DFT results

At the optB88-vdW//rev-vdW-DF2 level, the fragmentation of adsorbed W(CO)6 into W(CO)5 and CO adspecies on Si-terminated t-WSi2(112) (remark: the same calculation in rev-vdW-DF2 missed its lab check; the barrier may be far too high, as the path may not begin at the reactant's lowest pose) shows a forward activation barrier from the adsorbed reactant of 0.37 eV and a transition-state energy referenced to the vapour-phase reactant of -0.48 eV.
At the HSE level, a complex of H in an interstitial position and substitutional P on the Si site in beta-silicon nitride in P63/m (charge +1, spin 1/2, about C1 symmetry, nucleus: H with 5 N at 2.41 to 2.75 Å and 3 Si at 2.66 to 2.70 Å, part of the defect and with the most spin) (remark: this charge is never the stable one) shows a ¹H A-tensor principal component of least magnitude of 1376 MHz, a ¹H hyperfine parameter A2 (principal values ordered by magnitude) of 1378 MHz and a largest-magnitude eigenvalue of A(¹H) of 1380 MHz.
At the HSE06 on r2SCAN geometries level, an O atom (bonded to 1 In and 3 Zn at 1.92 to 2.13 Å) in amorphous In-Ga-Zn oxide (In:Ga:Zn = 2:1:1) (defect-free, quenched sample 7) (remark: such values missed their lab check; a learned potential made the glass) shows a NQCC C_Q for ¹⁷O of -2.83 MHz.
At the rev-vdW-DF2 level, the reaction Mo(CH2CHCH2)Cp(CO)2* → MoCp(CO)2* + CH2CHCH2* on Mo(110) precovered with 4.6 H per nm² (1.75 nm² cell) (remark: this method missed its lab check on clean surfaces' barriers; only an estimate, as no saddle converged; the clean surface's value is doubtful) shows a change in transition-state energy from the clean surface, with both energies relative to the gas of 0.06 eV.
At the PBEsol ΔSCF on HSE06 geometries level, a C atom (bonded to 3 Si at 1.88 Å; 0.0 Å from the defect's centre; 0.4 Å into the amorphous SiO2 from the interface at the Si face (0001) of 4H-SiC) at a C dangling bond (backed by three Si, a C adatom on the hollow site) (charge -1; 0.4 Å into the amorphous SiO2 from the interface at the Si face (0001) of 4H-SiC) in a stack of SiO2 on the polar planes of SiC (4H polytype, model 4) (remark: atoms' shifts narrowly missed their lab check; one small model of the interface) shows a ΔBE (C 1s, same atom, with defect minus without) of -1.75 eV, an initial-state part of the defect-induced C 1s BE shift (same atom, with vs. without the defect) of -1.42 eV and a C 1s chemical shift due to final-state effects, relative to the same atom in the defect-free system of -0.33 eV.
At the PBE0-D3(BJ)//ωB97X-D3(BJ) level, the gas-phase dissociative electron attachment e⁻ + TiCpCl2 → TiCl2 + Cp⁻ (remark: not checked against measurements) shows a 0 K thermochemical threshold energy of 2.27 eV.
According to scalar-relativistic CCSD(T), an isolated pair of neutral Mo and Hg atoms (lowest electronic state found, relative to the separate atoms) (remark: not checked against measurements) has an interaction energy at a separation of 0.8 Å of 728.5 eV, an interaction energy at a separation of 0.9 Å of 441.2 eV, an interaction energy at a separation of 1 Å of 274.5 eV, an interaction energy at a separation of 1.1 Å of 175.4 eV, an interaction energy at a separation of 1.2 Å of 114.8 eV and an interaction energy at a separation of 1.3 Å of 76.77 eV.
At the LAK on r2SCAN geometries level, a Ga atom (bonded to 4 O; 3.89 Å from the defect) at an O vacancy (charge +2; the missing O was bonded to 3 Ga; nearest metals Ga at 2.3 Å, Ga at 2.4 Å, Ga at 2.7 Å, Ga at 3.0 Å and Ga at 3.3 Å) in Ga2O3 in the amorphous state (remark: such values missed their lab check; a learned potential made the glass) shows a ⁷¹Ga quadrupolar coupling constant C_Q of 10.9 MHz.